Simulation summary

Crystal  Case  Functional  Remark  Result
amorphous Al2O3 surface with an OH density of 7.2 nm⁻²  reaction [C8H19O3P]* + Mo(CO)6 → [C8H19O3P]Mo(CO)5* + CO at a full inhibitor layer of octylphosphonic acid (bound by OctPO3H2 → OctPO3H2*; 4.5 per nm²), 1.11 nm² supercell, gas pressure 10 Pa  transition-state theory on rev-vdW-DF2//r2SCAN+rVV10  not checked against measurements; from a constrained structure, not a true saddle; one patch of a glass that a learned potential made; the final products' energy is unknown; the reference layer relaxed to a lower form; the slab has a lower form; with estimated vibrations  log10 of the net rate per site in s⁻¹ at 150 °C, ignoring competing reactions -60.9; log10 of the net rate per site in s⁻¹ at 250 °C, ignoring competing reactions -49.4; log10 of the net rate per site in s⁻¹ at 350 °C, ignoring competing reactions -41.5
TiN (100), bare  reaction Y(MeCp)3 → Y(MeCp)2* + MeCp* (Y(MeCp)3 = tris(methylcyclopentadienyl)yttrium) at a full inhibitor layer of aniline (bound by aniline → C6H6N* + ½ H2; 4.5 per nm²), 1.78 nm² supercell, gas pressure 10 Pa  transition-state theory on r2SCAN+rVV10  not checked against measurements; a surface atom is drawn up, over an unknown barrier; from a constrained structure, not a true saddle; its electronic state is in doubt; the final products' energy is unknown; with estimated vibrations  log10 of the net rate per site in s⁻¹ at 150 °C, ignoring competing reactions -57.5; log10 of the net rate per site in s⁻¹ at 250 °C, ignoring competing reactions -47.0; log10 of the net rate per site in s⁻¹ at 350 °C, ignoring competing reactions -39.8
θ-TaN(0001), with a full layer of NH in the places of the next N  reaction N-H* + Ru(EtCp)2 → N-Ru(EtCp)* + EtCpH (Ru(EtCp)2 = bis(ethylcyclopentadienyl)ruthenium), 0.89 nm² cell, gas at 10 Pa  transition-state theory on optB88-vdW//r2SCAN+rVV10  r2SCAN+rVV10 missed its lab check on sticking probabilities; a structure isn't fully relaxed; crowded by its periodic images; its electronic state is in doubt  log10 of the net rate per site in s⁻¹ at 150 °C, ignoring competing reactions -24.3; log10 of the net rate per site in s⁻¹ at 250 °C, ignoring competing reactions -19.5; log10 of the net rate per site in s⁻¹ at 350 °C, ignoring competing reactions -16.3; log10 of the net rate per site in s⁻¹ at 450 °C, ignoring competing reactions -14.0
clean (0001) surface of ruthenium  reaction Hf(NMe2)4 → Hf(NMe2)3* + NMe2* (Hf(NMe2)4 = tetrakis(dimethylamido)hafnium) at a full inhibitor layer of phenol (bound by phenol → C6H5O* + ½ H2; 2.5 per nm²), 1.57 nm² supercell, gas pressure 10 Pa  transition-state theory on rev-vdW-DF2//r2SCAN+rVV10  not checked against measurements; from a constrained structure, not a true saddle; the inhibitors move aside, over an unknown barrier; with estimated vibrations  log10 of the net rate per site in s⁻¹ at 150 °C, ignoring competing reactions -19.9; log10 of the net rate per site in s⁻¹ at 250 °C, ignoring competing reactions -17.4; log10 of the net rate per site in s⁻¹ at 350 °C, ignoring competing reactions -15.6
bare Cu(111)  reaction [C5H4N]* + Ru(chd)(CO)3 → [C5H4N]Ru(chd)(CO)2* + CO (Ru(chd)(CO)3 = tricarbonyl(1,3-cyclohexadiene)ruthenium) at a full inhibitor layer of pyridine (bound by pyridine → C5H4N* + ½ H2; 4.7 per nm²), less one molecule per cell,, 1.48 nm² cell, gas at 10 Pa  transition-state theory on rev-vdW-DF2//r2SCAN+rVV10  not checked against measurements; from a constrained structure, not a true saddle; the final products' energy is unknown; with estimated vibrations  log10 of the net rate per site in s⁻¹ at 150 °C, ignoring competing reactions -34.1; log10 of the net rate per site in s⁻¹ at 250 °C, ignoring competing reactions -27.6; log10 of the net rate per site in s⁻¹ at 350 °C, ignoring competing reactions -23.2
clean (110) surface of tungsten  reaction [C6H5N]H* + AlEt3 → [C6H5N]AlEt2* + C2H6 (AlEt3 = triethylaluminium) at a full inhibitor layer of aniline (bound by aniline → C6H6N* + ½ H2; 2.7 per nm²), 1.48 nm² supercell, gas pressure 10 Pa  transition-state theory on r2SCAN+rVV10  not checked against measurements; with estimated vibrations  log10 of the net rate per site in s⁻¹ at 150 °C, ignoring competing reactions -0.2; log10 of the net rate per site in s⁻¹ at 250 °C, ignoring competing reactions 0.3; log10 of the net rate per site in s⁻¹ at 350 °C, ignoring competing reactions -0.3
amorphous HfO2 surface with an OH density of 6.7 nm⁻²  reaction MoO2Cl2 → MoO2Cl* + Cl* at a full inhibitor layer of bis(dimethylamino)dimethylsilane (bound by SiMe2(NMe2)2 + H* → SiC4H12N* + C2H7N; 1.7 per nm²), 1.19 nm² supercell, gas pressure 10 Pa  transition-state theory on optB88-vdW//r2SCAN+rVV10  not checked against measurements; from a constrained structure, not a true saddle; in the adsorbed product the ligand only bridges to the surface; no saddle was found; one patch of a glass that a learned potential made; the product can fall back, so it assumes a further step that takes 1 s; with estimated vibrations  log10 of the net rate per site in s⁻¹ at 250 °C, ignoring competing reactions -1.7; log10 of the net rate per site in s⁻¹ at 400 °C, ignoring competing reactions -3.1; log10 of the net rate per site in s⁻¹ at 550 °C, ignoring competing reactions -5.0
amorphous SiO2 surface with an OH density of 4.1 nm⁻²  reaction [C8H17O3P]H* + Ru(EtCp)2 → [C8H17O3P]Ru(EtCp)* + EtCpH (Ru(EtCp)2 = bis(ethylcyclopentadienyl)ruthenium) at a full inhibitor layer of octylphosphonic acid (bound by OctPO3H2 + OH* → PC8H18O3* + H2O; 4.1 per nm²), 1.45 nm² supercell, gas pressure 10 Pa  transition-state theory on optB88-vdW//r2SCAN+rVV10  not checked against measurements; from a constrained structure, not a true saddle; one patch of a glass that a learned potential made; the final products' energy is unknown; the slab has a lower form; with estimated vibrations  log10 of the net rate per site in s⁻¹ at 150 °C, ignoring competing reactions -58.6; log10 of the net rate per site in s⁻¹ at 250 °C, ignoring competing reactions -48.1; log10 of the net rate per site in s⁻¹ at 350 °C, ignoring competing reactions -40.9
OH-terminated a-MoO3 (4.1 OH/nm²) as a model for molybdenum native oxide  reaction Ru(EtCp)2 → C14H17Ru* + H* (by C-H scission; Ru(EtCp)2 = bis(ethylcyclopentadienyl)ruthenium) at a full inhibitor layer of aniline (bound by aniline + OH* → C6H6N* + H2O; 2.7 per nm²), less one molecule per cell,, 1.46 nm² supercell, gas pressure 10 Pa  transition-state theory on optB88-vdW//r2SCAN+rVV10  not checked against measurements; a structure isn't fully relaxed; from a constrained structure, not a true saddle; its electronic state is in doubt; one patch of a glass that a learned potential made; the product can fall back, so it assumes a further step that takes 1 s; with estimated vibrations  log10 of the net rate per site in s⁻¹ at 150 °C, ignoring competing reactions -9.2; log10 of the net rate per site in s⁻¹ at 250 °C, ignoring competing reactions -10.0; log10 of the net rate per site in s⁻¹ at 350 °C, ignoring competing reactions -10.6
bare Mo(110)  reaction C6H5* + H2 → C6H6 + H* at a full inhibitor layer of C6H6 (bound by C6H6 → C6H5* + ½ H2; 2.6 per nm²), 1.54 nm² cell, gas at 10 Pa  transition-state theory on rev-vdW-DF2//r2SCAN+rVV10  r2SCAN+rVV10 missed its lab check on layers' densities and losses; a lower path may exist; the loss may only thin the layer  log10 of the net rate per site in s⁻¹ at 150 °C, ignoring competing reactions -7.8; log10 of the net rate per site in s⁻¹ at 250 °C, ignoring competing reactions -4.7; log10 of the net rate per site in s⁻¹ at 350 °C, ignoring competing reactions -2.9; log10 of the net rate per site in s⁻¹ at 450 °C, ignoring competing reactions -1.7
clean (0001) surface of cobalt  reaction Mo(cht)(CO)3 → C10H7MoO3* + H* (by C-H scission; Mo(cht)(CO)3 = tricarbonyl(cycloheptatriene)molybdenum), 0.84 nm² supercell, gas pressure 10 Pa  transition-state theory on r2SCAN+rVV10  this method missed its lab check on sticking probabilities; a higher saddle may lie on the way; a lower path may exist; assumes that the H is carried off; crowded by its periodic images; other bonds change too; with estimated vibrations  log10 of the net rate per site in s⁻¹ at 150 °C, ignoring competing reactions 1.1; log10 of the net rate per site in s⁻¹ at 250 °C, ignoring competing reactions 3.3; log10 of the net rate per site in s⁻¹ at 350 °C, ignoring competing reactions 4.0; log10 of the net rate per site in s⁻¹ at 450 °C, ignoring competing reactions 4.1
clean (111) surface of platinum  reaction Hf(NMe2)4 → Hf(NMe2)3* + NMe2* (Hf(NMe2)4 = tetrakis(dimethylamido)hafnium) at a full inhibitor layer of pyridine (bound by pyridine → C5H4N* + ½ H2; 4.2 per nm²), less one molecule per cell,, 1.67 nm² supercell, gas pressure 10 Pa  transition-state theory on r2SCAN+rVV10  not checked against measurements; from a constrained structure, not a true saddle; the product can fall back, so it assumes a further step that takes 1 s; with estimated vibrations  log10 of the net rate per site in s⁻¹ at 150 °C, ignoring competing reactions -27.7; log10 of the net rate per site in s⁻¹ at 250 °C, ignoring competing reactions -25.9; log10 of the net rate per site in s⁻¹ at 350 °C, ignoring competing reactions -24.7
disordered RuO2 layer on Ru(0001), with 3.8 OH per nm² (a model of ruthenium's native oxide)  reaction O-H* + Ru(tmm)(CO)3 → O-Ru(CO)3(tmm·H)* (Ru(tmm)(CO)3 = tricarbonyl(trimethylenemethane)ruthenium) at a full inhibitor layer of acetylacetone (enol) (bound by Hacac + OH* → C5H7O2* + H2O; 2.5 per nm²), 1.57 nm² supercell, gas pressure 10 Pa  transition-state theory on r2SCAN+rVV10  not checked against measurements; one patch of a glass that a learned potential made; the product can fall back, so it assumes a further step that takes 1 s; with estimated vibrations  log10 of the net rate per site in s⁻¹ at 150 °C, ignoring competing reactions -15.9; log10 of the net rate per site in s⁻¹ at 250 °C, ignoring competing reactions -15.5; log10 of the net rate per site in s⁻¹ at 350 °C, ignoring competing reactions -15.3
clean (111) surface of iridium  reaction Ru(EtCp)2 → Ru(EtCp)* + EtCp* (Ru(EtCp)2 = bis(ethylcyclopentadienyl)ruthenium) at a full inhibitor layer of aniline (bound by aniline → aniline*; 1.3 per nm²), 1.59 nm² supercell, gas pressure 10 Pa  transition-state theory on optB88-vdW//r2SCAN+rVV10  not checked against measurements; from a constrained structure, not a true saddle; the product can fall back, so it assumes a further step that takes 1 s; the top may be a constrained point on the way into the layer; with estimated vibrations  log10 of the net rate per site in s⁻¹ at 150 °C, ignoring competing reactions 3.9; log10 of the net rate per site in s⁻¹ at 250 °C, ignoring competing reactions 3.0; log10 of the net rate per site in s⁻¹ at 350 °C, ignoring competing reactions 0.3
clean (111) surface of rhodium  reaction MoO2Cl2 → MoO2Cl* + Cl* at a full inhibitor layer of aniline (bound by aniline → C6H6N* + ½ H2; 3.0 per nm²), 0.99 nm² supercell, gas pressure 10 Pa  transition-state theory on r2SCAN+rVV10  not checked against measurements; r2SCAN+rVV10's magnetism here may be an artefact; the product can fall back, so it assumes a further step that takes 1 s; with estimated vibrations  log10 of the net rate per site in s⁻¹ at 250 °C, ignoring competing reactions -4.1; log10 of the net rate per site in s⁻¹ at 400 °C, ignoring competing reactions -6.1; log10 of the net rate per site in s⁻¹ at 550 °C, ignoring competing reactions -7.4